Simulation summary

| Formula | Space group | Case | Theory | DOS within ~0.4 eV of EF [states/eV per atom] |
|---|---|---|---|---|
| A15 Nb3Ge | Pm-3n | Rh at the Ge position, sublattice concentration 1/8 | r2SCAN-L | 0.993 |